Bi2Nb3Te5 [I-43m] was studied in r2SCAN+rVV10, where its total magnetic moment per atom equals 0.0 μB per atom.
Within r2SCAN, ε-CoSi (without spin polarization) is found to have a shear modulus μ of 133 GPa and a modulus of elasticity in tension of 337 GPa.
Within r2SCAN, NbNiPt [I4mm] is found to have a V/N of 15 Å^3/atom.
Ta3PdSe (tantalum palladium selenide) [P4/nmm, #129] was studied in PBE, where its enthalpy of formation equals -0.4 eV per atom.
NaMnF4 (sodium manganese fluoride) [P21/c, #14] was studied in r2SCAN+U, where its maximum spin polarization of the current over all directions equals 0.0 %, its largest altermagnetic band splitting equals 0.00 eV, its mean altermagnetic band splitting equals 0.000 eV and its E(lowest non-altermagnetic order) − E(lowest altermagnetic order) equals -9.9 meV per magnetic atom.
ReOCl3 [C2/m] was studied in a learned potential, harmonic, on a structure that the potential relaxed and DFT didn't, where its lowest Γ-point optical phonon frequency from a machine-learned potential (negative if imaginary) equals 51 cm-1, its highest Γ-point phonon frequency without LO-TO splitting (machine-learning potential) equals 695 cm-1, its lowest cell-doubling zone-boundary phonon frequency (MLIP, imaginary modes shown as negative) equals 18 cm-1, its largest imaginary phonon frequency from a machine-learning potential (given as negative, 0 if none) equals 0 cm-1, its MLIP maximum phonon frequency equals 718 cm-1 and its average phonon frequency from a machine-learning interatomic potential equals 245 cm-1.
Within r2SCAN, ZrTi2Sn [P42/mmc] is found to have a bulk elastic modulus of 105 GPa.
GdTiSi (gadolinium titanium silicide) [P4/nmm, #129] was studied in PBE, where its density equals 6.16 g/cc, its energy relative to competing phases equals -2 meV atom⁻¹, its cohesive energy Ec equals 5.16 eV per atom and its total density of states (TDOS) at EF equals 0.77 per eV per atom.